First-principles data

YSc3Al2N6 (C2/m), neutral Al-on-Sc antisite (site 2 of 2), 36-atom cell, from the pure elements
functional: MACE-MPA-0 (machine-learned potential)
defect formation enthalpy ΔH_f: 2.0 eV